amorphous-phase InGaZnO<sub>4</sub>, O atom (bonded to 1 Ga and 3 Zn; 3.20 Å from the defect) at an O vacancy holding one H (charge -1; as H on metal; the missing O was bonded to 1 In, 1 Ga and 2 Zn; nearest metals Zn at 1.9 Å, Zn at 2.1 Å, In at 2.7 Å, Ga at 2.7 Å and Zn at 3.1 Å) by LAK on r²SCAN geometries (remark: such values missed their lab check; a learned potential made the glass; metals trap two of the electrons, and in HSE06 such forms are almost never as stable as charge +1) -> ¹⁷O NMR quadrupolar coupling parameter C_Q -3.81 MHz